| Crystal | Space group | Case | Theory | Remark | Result |
|---|---|---|---|---|---|
| Re-doped Σ3 (112)[1-10] symmetric tilt grain boundary in bcc W | - | substituting on the most open W site, one solute atom per 0.74 nm² | DFT-r2SCAN | this method missed its lab check | segregation energy relative to a substitutional site in bulk W (negative = favorable segregation) -0.19 eV |
| bare monoclinic ZrO2(-111) | - | ordered monolayer of the carboxylic acid C7H6O2 (R-COOH → RCOO* + H*, R = phenyl, H* on a surface anion), 2.25 molecules per nm², 1 per cell | rev-vdW-DF2 | this kind of calculation missed its lab check; such changes were mostly too negative | change in work function after coating, taken as the vacuum-level step with band bending neglected -0.93 eV |
| CH3I on the Si/Ti-terminated (0001) surface of Ti5Si3 | - | - | detailed balance with unit sticking on rev-vdW-DF2 | this method missed its lab check on binding energies; the program warned about an electronic state; some starts fell apart, so it may be short-lived | log10 of the desorption rate constant in s⁻¹ at 200 °C 2.3; log10 of the desorption rate constant in s⁻¹ at 300 °C 4.4; log10 of the desorption rate constant in s⁻¹ at 400 °C 5.9 |
| amorphous In-Ga-Zn oxide (In:Ga:Zn = 1:1:2) | - | O atom (bonded to 1 In, 1 Ga and 2 Zn; to 1 In, 1 Ga and 1 Zn without the defect; 3.52 Å from the defect) at an O vacancy (charge +2; the missing O was bonded to 1 In and 3 Zn; nearest metals Zn at 2.0 Å, Zn at 2.0 Å, Zn at 2.3 Å, In at 2.4 Å and In at 3.3 Å) | DFT-r2SCAN | not checked against measurements; a learned potential made the glass; includes a lasting rearrangement of the glass; without the cell's charged background, about 0.2 eV higher per unit of positive charge; with the core hole its sign may differ | initial-state contribution to the O 1s binding energy shift from the average over O atoms in the defect-free film 0.15 eV; initial-state oxygen 1s core-electron binding energy minus that of the same atom without the defect 0.17 eV |
| gaseous AlI | - | - | PBE0-D3(BJ) | - | electric dipole moment 1.83 D; highest occupied molecular orbital eigenvalue, ε_HOMO -6.76 eV; calculated E_gap (HOMO-LUMO) 4.81 eV; ZPE correction to the electronic energy 1.9 kJ mol⁻¹; molar entropy under standard conditions of pressure, 298 K 248 J/(mol K); harmonic wavenumber of the strongest infrared band 311 cm-1 |
| bixbyite In2O3 | Ia-3 | Pd on In's site, on the 8a site with 6 O neighbours at a mean 2.18 Å | DD-RSH-CAM | - | nearest-neighbour Pd–O distance, charge state +1 2.01 Å; distance of the Pd atom from the lattice site, charge +1 0.00 Å; nearest-neighbour Pd–O distance, charge state 0 2.06 Å; distance of the Pd atom from the lattice site, charge 0 0.00 Å |
| wurtzite GaN with Sc on 50% of the cation sites | - | (0001) film at +1% biaxial strain, one quasi-random Ga24Sc24N48 cell, uniform polarization reversal through the layered hexagonal structure | DFT-r2SCAN | the same calculation in r2SCAN+rVV10 missed its lab check; real films switch at far lower fields | forward-switching intrinsic Ec, from the steepest gradient of the energy–polarization path 13.7 MV/cm; intrinsic coercive field from the maximum slope of the switching path, backward 13.4 MV/cm |
| hydrogen-doped SnO2 (space group P42/mnm) with 3.12% of the oxygen substituted (1.7×10²¹ dopant atoms/cm³) | - | periodic array of neutral dopants, at the undoped r2SCAN lattice, no spin-orbit coupling | DFT-r2SCAN | not checked against measurements | EF − EC (undoped host with the same number of electrons in jellium) 1.587 eV |
| reaction Ni(Me-amd)* → Ni* + Me-amd* on Ni/Si-terminated NiSi(111) | - | Me-amd: N,N'-dimethylacetamidinate | RPBE//rev-vdW-DF2 | - | intrinsic activation energy of the surface step, from the adsorbed reactant 0.72 eV |
| amorphous HfO2 with 6.7 OH per nm², after adsorbing 6.7 HF per nm² | - | 1.20 nm² cell | r²SCAN+rVV10 | a rebuilt layer, which a real surface needn't reach; from a provisional projection; one patch of a glass that a learned potential made | ICOHP(H-O), mean for added H bonded to 1 O -9.17 eV; average H–O ICOBI of added H atoms coordinated to 1 O 0.73 |
| zincblende GeSi | - | B at an interstitial site, an ordered alloy, charge -1, atom: Si with 1 B at 2.01 Å and 3 Ge at 2.40 to 2.45 Å, 2.0 Å from the defect | HSE06 ΔSCF on r²SCAN geometries | such values missed their lab check; one k-point can split like atoms by about 0.3 eV; the frozen core may make Si's shifts 10 to 20% too large | change in silicon 2p binding energy from its perfect-crystal value -0.30 eV |
| ferroelectric lithium metatantalate | R3c, rhombohedral | As at an interstitial site | DFT-HSE06 | - | nearest-neighbour As–O distance, charge state +5 1.83 Å; nearest-neighbour As–O distance, charge state -1 1.98 Å; nearest-neighbour As–Li distance, charge state -3 2.27 Å |
| GaCl(AsH3) → Ga(AsH3) + Cl (gas phase) | - | - | ωB97M-V//ωB97X-D3(BJ) | not checked against measurements | energy required to break the bond at T = 0 K 4.76 eV |
| gas-phase dissociative ionization e⁻ + Hf(MeCp)(NMe2) → Hf(NMe2) + MeCp⁺ + 2 e⁻ | - | - | ωB97M-V//ωB97X-D3(BJ) | not checked against measurements; a ground state's spin is unsure; spin-contaminated | thermochemical onset at 0 K 12.13 eV |
| clean Mo(110) | - | reaction [C4H9S]* + MoOCl4 → Cl* + [C4H9S]MoOCl3* at a full inhibitor layer of butanethiol (bound by BuSH → C4H9S* + ½ H2; 5.9 per nm²), 1.54 nm² cell, gas at 10 Pa | transition-state theory on r²SCAN+rVV10 | not checked against measurements; each molecule is taken to wait as the bound ion; from a constrained structure, not a true saddle; the adsorbed precursor is ionized, so this holds only at about one per cell; the top may be a constrained point on the way into the layer; with estimated vibrations | log₁₀ of the net reaction rate per surface site (s⁻¹) at 250 °C, side reactions ignored -8.2; log₁₀ of the net reaction rate per surface site (s⁻¹) at 400 °C, side reactions ignored -3.7; log₁₀ of the net reaction rate per surface site (s⁻¹) at 550 °C, side reactions ignored -1.6 |
| the aqueous equilibrium [Pd(H2O)4]²⁺ + NH2OH ⇌ [Pd(NH2OH)(H2O)3]²⁺ + H2O | - | ligand, in any protonation state: hydroxylamine | LC-ωPBE-D3(BJ)/SMD//B3LYP-D4 with no outer waters | the same calculation in ωB97M-V/SMD missed its lab check; the method's mean absolute error on like measurements is 8.8 log units | log10 K_assoc at T = 25 °C 12.4 |
| HfRhGe | P-62m | r2SCAN structure | r²SCAN + Boltzmann transport with a constant mean free path | not checked against measurements | transverse ordinary magnetoresistance Δρ/ρ0 (three-axis mean, B × mean free path = 100 T·nm) 1.4 %; transverse ordinary magnetoresistance Δρ/ρ0 (three-axis mean, B × mean free path = 1000 T·nm) 53 %; three-axis-averaged longitudinal orbital magnetoresistance at Bλ = 100 T·nm 0.68 %; three-axis-averaged longitudinal orbital magnetoresistance at Bλ = 1000 T·nm 17 % |
| Al3Li | Pm-3m, cubic | Li-on-Al antisite defect | DFT-r2SCAN | - | relaxation volume in a 108-site supercell 1.0 Å³; QTAIM charge of the Li antisite atom 0.84 e |
| clean α-Al2O3(0001) | - | etch step *Al + *OH + HCl(g) → *Al-Cl + H2O(g) (HCl turning OH into H2O; once the site has reacted with 1 HCl), 1.37 nm² cell | r²SCAN+rVV10 | not checked against measurements; a barrierless path may exist; the barrier may be largely the molecule's release from another site | intrinsic activation energy (relative to the adsorbed reactant) 0.61 eV; transition-state energy relative to the separated reactants -0.31 eV; reverse reaction barrier with the products still adsorbed 0.61 eV; maximum energy climb along the path through desorption, from any state to a later one 1.58 eV |
| amorphous InGaZnO4 with a low mass density of 4.75 g cm⁻³ | - | O atom (bonded to 2 In and 1 Ga at 1.86 to 2.14 Å), defect-free, quenched sample 8 | LAK on r²SCAN geometries | such values missed their lab check; a learned potential made the glass | ¹⁷O quadrupolar coupling constant C_Q 4.37 MHz |
| a (001) superlattice of perovskite SrTiO3 and CaZrO3 | - | 1 and 1 cation planes in turn, stress-free, space group Pc, pseudocubic axes a ≤ b | DFT-PBEsol | not checked against measurements; the cell is polar, so this may be a frozen ferroelectric's response; omits the quantum motion that keeps real SrTiO3 non-polar | ionic polarization P_ion (nominal charges) 22.1 μC cm⁻² |
| alpha-quartz silicon(IV) oxide | - | complex of a F dopant on an O site and H at an interstitial site, charge -1, spin 1/2, about C1 symmetry, nucleus: F with 1 Si at 1.68 Å, part of the defect, 2.79 Å from the atom with the most spin | PBEsol on HSE06 geometries | this charge is never the stable one; in a test radical the isotropic part was over 25% off the all-electron value | Fermi contact hyperfine constant for ¹⁹F 28.1 MHz; axial component b of the fluorine-19 hyperfine interaction (A∥ = a_iso + 2b) 58.5 MHz |
| gaseous Mo(PH3) | - | name: (phosphine)molybdenum | ωB97M-V//ωB97X-D3(BJ) | a species has a lower, rearranged form | energy change of the cation on relaxation from the neutral geometry -0.07 eV |
| Al5Ba5Pb | P-6m2, hexagonal | r2SCAN structure | PBEsol + Boltzmann transport with a constant mean free path | not checked against measurements | transverse ordinary magnetoresistance Δρ/ρ0 (three-axis mean, B × mean free path = 100 T·nm) 1.8 %; transverse ordinary magnetoresistance Δρ/ρ0 (three-axis mean, B × mean free path = 1000 T·nm) 38 %; three-axis-averaged longitudinal orbital magnetoresistance at Bλ = 100 T·nm 0.61 %; three-axis-averaged longitudinal orbital magnetoresistance at Bλ = 1000 T·nm 10 % |
| a single Ta adatom on 4H-SiC(0001), with one H on each top Si atom | - | including any reaction with the surface | HSE06+D3(BJ)//r²SCAN+rVV10 | the same calculation in r2SCAN+rVV10 missed its lab check; it reacts with the surface, and a lower structure may well be missing | adsorption energy relative to the isolated gas-phase atom (positive = exothermic) 3.94 eV |
| wurtzite gallium mononitride | - | Ni dopant on a Ga site, in its lowest form at each charge | DFT-HSE06 | not checked against measurements | ε(0/-1) − E_VBM at ΔV/V = -1.5% (hydrostatic) 1.739 eV; ε(0/-1) − E_VBM at ΔV/V = +1.5% (hydrostatic) 1.647 eV; ε(0/-1) − E_VBM at +2% biaxial (001) strain 1.483 eV; CTL (0/-1) from the valence band edge at -1% strain, [100] uniaxial loading, most favourable orientation 1.652 eV; CTL (0/-1) from the valence band edge at +1% strain, [100] uniaxial loading, most favourable orientation 1.630 eV |
| the gas-phase dissociative electron attachment e⁻ + SnH3(vinyl) → SnH3⁻ + C2H3 | - | - | B2GP-PLYP-D3(BJ)//ωB97X-D3(BJ) | not checked against measurements | thermochemical onset at 0 K 1.43 eV |
| As2BaCu4 | R-3m, rhombohedral | r2SCAN structure | r²SCAN + spin-orbit coupling | - | average Fermi velocity 5.65 ×10⁵ m/s |
| adsorbed SiH2I2 on unpassivated Si(100) with a p(2×2) buckled-dimer reconstruction | - | coverage 0.85 per nm², intact | r²SCAN+rVV10 | at best metastable, as a reacted form is lower in r2SCAN+rVV10 | shortest bond from adsorbate I to surface Si 2.82 Å; largest change in I–Si bond distance upon adsorption 0.079 Å; largest change in Si–H bond distance upon adsorption -0.005 Å |
| amorphous In-Ga-Zn oxide (In:Ga:Zn = 1:1:4) | - | O atom (bonded to 1 Ga and 2 Zn; 3.66 Å from the defect) at an O vacancy holding one H (charge +1; as H on metal; the missing O was bonded to 1 Ga and 2 Zn; nearest metals Zn at 1.9 Å, Ga at 1.9 Å, Zn at 2.3 Å, Zn at 3.5 Å and In at 3.6 Å) | DFT-r2SCAN | such values missed their lab check; a learned potential made the glass | ¹⁷O quadrupolar coupling constant C_Q 4.03 MHz; quadrupolar asymmetry 0.37 |
| gas-phase reaction BHI2 → BI2 + H | - | - | a collision-limit estimate on PBE0-D3(BJ) | not checked against measurements | maximum possible log10 k∞ at 200 °C, k∞ in s⁻¹ -28.1; maximum possible log10 k∞ at 300 °C, k∞ in s⁻¹ -20.3; maximum possible log10 k∞ at 400 °C, k∞ in s⁻¹ -14.7 |
| gaseous GaMe2(NiPr2) | - | name: (diisopropylamido)dimethylgallium | ωB97M-V//ωB97X-D3(BJ) | the ion is at best metastable | proportion of the added electron's orbital lying outside the occupied shells of the free atoms at the optimized anion geometry 12 %; root-mean-square orbital radius r_rms of the excess electron (relaxed anion) 2.5 Å |